* the aqueous cleavage of the Si-O bond of SiF3-OSi(OH)3 (a cluster model of SiO2) by water (helped by HF), 3 further explicit waters, etchant at 1 mol/L, associative path: ωB97M-V/SMD//B3LYP-D4 (remark: this method missed its lab check; the change with temperature is unreliable; another of the molecules may react from a side branch more easily) free energy of activation ΔG_act (80 °C, max. rise from reactants or any prior minimum) 49.2 kJ mol⁻¹, log10 of the per-bond transition state theory rate in s⁻¹ at 80 °C in 1 M etchant 5.6
* neutral aqueous hydrolysis of SiH(OH)₂-H at the Si–H bond, associative pathway in pure water, 3 extra explicit H2O: ωB97M-V/SMD//B3LYP-D4 (remark: this method missed its lab check; the change with temperature is unreliable) free energy of activation ΔG_act (80 °C, max. rise from reactants or any prior minimum) 112.8 kJ mol⁻¹, log10 k (Eyring, per bond, k in s⁻¹, 80 °C, pure water) -3.8, free energy of activation ΔG_act (160 °C, max. rise from reactants or any prior minimum) 126.4 kJ mol⁻¹, log10 k (Eyring, per bond, k in s⁻¹, 160 °C, pure water) -2.3
* the aqueous cleavage of the Ge-Ge bond of GeH2(OH)-GeH3 (a cluster model of germanium) by F⁻ with NH4⁺, 3 further explicit waters, etchant at 1 mol/L, its parts already together, associative path: ωB97M-V/SMD//B3LYP-D4 (remark: this method missed its lab check; the change with temperature is unreliable; ωB97M-V's barriers for Ge and SiGe are far above those from measured etch rates) free energy of activation ΔG_act (80 °C, max. rise from reactants or any prior minimum) 135.7 kJ mol⁻¹, log10 of the pseudo-first-order Eyring rate constant per bond in s⁻¹ at 80 °C and 1 mol/L preassociated etchant -7.2
* the aqueous cleavage of the Ga-N bond of Ga(NH2)2(NH3)-NHGa(NH2)2(NH3) (a cluster model of GaN) by HF2⁻, 3 further explicit waters, etchant at 1 mol/L, a path on which the metal first binds the new group: ωB97M-V/SMD//B3LYP-D4 (remark: this method missed its lab check; the change with temperature is unreliable; the metal has fewer neighbors than in many solids, so may react far more easily than its film; the metal may hold too few waters; ωB97M-V's barriers on metals are below measured ones; forms with a further bridge, which can be much lower, were left out) free energy of activation ΔG_act (80 °C, max. rise from reactants or any prior minimum) 52.6 kJ mol⁻¹, log10 of the per-bond transition state theory rate in s⁻¹ at 80 °C in 1 M etchant 5.1
* aqueous cleavage of the Si-O bond of Si-OH at a bridgehead of the cage Si(OSiH2O)3SiH (a cluster model of SiO2) by OH⁻, plus 3 explicit H2O, etchant conc. 1 M, proceeding associatively: ωB97M-V/SMD//B3LYP-D4 (remark: this method missed its lab check; the change with temperature is unreliable) free energy of activation ΔG_act (80 °C, max. rise from reactants or any prior minimum) 70.6 kJ mol⁻¹, log10 of the per-bond transition state theory rate in s⁻¹ at 80 °C in 1 M etchant 2.4